Simulation summary

At the PET-OMat-S (machine-learned potential) level, the (100) surface of EuCuGa3 in I4mm (8.4 Å film) (remark: not the ground state) shows a surface energy of 0.83 J/m².
According to PBEsol, a (110) thin film of Ti6C5 (about 9 Å thick, with Hf for the outermost Ti) has a work function of 2.60 eV.
According to rVV10, I substituting for S (site 1 of 3) in Ga4TeS3 in Cm (1 in 12) has a substitution energy of 1.35 eV.
According to PBEsol, cadmium indium selenide in I41/amd (remark: doubtful: the average over energy may be far from the value at the Fermi level itself, and can even change the other way) has a density of states within about 0.4 eV of the Fermi level of 0.260 states/eV per atom.
According to vdW-DF3-opt1, substitutional Sb on the Ge site (SbGe) (next to 1 Ge and 3 Si) in ordered Ge1.5Si3.5C in P3m1 (1 in 12) has a density of states within about 0.4 eV of the Fermi level of 0.142 states/eV per atom.
At the r2SCAN+D3(BJ) level, a neutral missing Br atom (VBr) in HgC4N2H4Br2 in C2/m (26-atom cell, from the pure elements) shows a defect formation energy of 2.55 eV.
According to r2SCAN, Sr2Cu3Se2O2 in I4/mmm (remark: doubtful: a missing or small moment may come from starting with too little spin, or none) has a density of states within about 0.4 eV of the Fermi level of 0.271 states/eV per atom.
According to r2SCAN, a neutral Rh interstitial in LaRh2P2 in P3221 (30-atom cell) has a largest shift of a host atom of 0.411 Å.
According to r2SCAN, a neutral missing Pd atom (VPd) (11-fold site) in MgPd5Ga in P4/mmm (28-atom cell, from the pure elements) has a defect formation energy of 1.16 eV.
At the BEEF-vdW level, a (001)-oriented TaNb5Ru6 surface in Immm (12.6 Å film) shows a density of states within about 0.2 eV of the Fermi level of 0.914 states/eV per atom.
According to HSE06, a neutral missing N atom (VN) (site 4 of 8) in Y3Sc2In3N8 in Cm (32-atom cell, from the pure elements) (remark: doubtful: it includes the strain energy of another functional's geometry) has a defect formation energy of 2.69 eV.
At the PBEsol level, a (100)-oriented Sc3SiSe2 surface in Immm (7.6 Å film) shows a surface energy of 1.29 J/m².
At the HSE06 level, YCuTe2 in P2/m shows a lattice constant a of 6.948 Å, a lattice constant b of 4.342 Å, a lattice constant c of 7.512 Å and a β of the conventional cell of 90.93 °.
According to SOGGA, the (100) surface of VPd5Au2 in I4/mmm (9.8 Å film) has a work function of 4.96 eV.
At the PBEsol level, a neutral missing Fe atom (VFe) in WFeIr2 in P4/mmm (32-atom cell, from the pure elements) shows a defect formation energy of 2.71 eV.
At the TM level, the (100) surface of MgHg2Te3 in Cmc21 (6.9 Å film) shows an electron affinity of 3.70 eV.